Simulation summary

crystal	symmetry	system	method	result
RaBa3N	Pmma	no spin	r2SCAN meta-GGA	cell volume per atom 53 A^3/atom
tetragonal Ti2IrH2	I4/mmm	-	r2SCAN meta-GGA	cell volume per atom 10 A^3/atom
monoclinic CsFeP2O7	P21/c	-	r²SCAN+U	D_calc 3.83 g/cm3; E_hull (compound itself excluded from the hull) -36 meV per atom
LaPd2B2C	I4/mmm	-	DFT (PBE)	net spin moment 0.0 Bohr magnetons per atom
orthorhombic CdSbS2Cl	Pnma	-	a calculation of effective masses (r²SCAN on HSE06's structure, without spin-orbit coupling)	absolute VBM offset between spin channels 0.00 eV; direction-averaged effective mass of electrons or holes, whichever is heavier (r2SCAN) 2.73 mₑ
tetragonal YSiB	I41md	-	r2SCAN meta-GGA	formation enthalpy -0.7 eV/atom
monoclinic CaHf2S4	P2/m	-	r2SCAN meta-GGA	cell volume per atom 21 A^3/atom
rhombohedral LiMoP2	R-3m	-	r²SCAN+rVV10	D_calc 4.49 g/cm3; atomisation energy per atom 4.23 eV/atom